First-principles data

Within DFT (PBEsol), the band of the Si-O stretch of OH bonded to Hf and Si (one mode per cell) at the reacting site after the step (O)2HfCl2* + H2O → (O)2HfCl(OH)* + HCl (earlier: HfCl4 binds at O-H and loses Cl as HCl, then the grafted group loses Cl as HCl to another O-H) on amorphous SiO2 with 4.1 OH/nm² (1.5 nm² surface cell) (remark: such values missed their lab check in r2SCAN+rVV10; one small patch, and a learned potential made the glass; the product may have lower forms) is found to have a harmonic frequency of 804 cm-1.

Within DFT (PBEsol), the band of the C-H stretch of CH3 bonded to C (the lower in wavenumber of 2 such; one mode per cell) at the reacting site after the step O-H* + AlEt3 → O-AlEt2* + C2H6 on hydroxylated m-HfO2(-111) (2.3 terminal OH and 2.3 μ-OH per nm²) (1.3 nm² surface cell) (remark: such values missed their lab check in r2SCAN+rVV10; the product may have lower forms) is found to have a harmonic frequency of 2862 cm-1.

The band of the antisymmetric N-H stretch of NH2 bonded to Si (the higher in wavenumber of 2 such; one mode per cell) at the reacting site before the step N-H* + HfCl4 → N-HfCl3* + HCl on amorphous Si3N4 with 4.3 NH2 and 4.3 NH per nm² (1.2 nm² cell) was studied in rev-vdW-DF2 (remark: such values missed their lab check in r2SCAN+rVV10; one small patch, and a learned potential made the glass), where its harmonic frequency equals 3500 cm-1.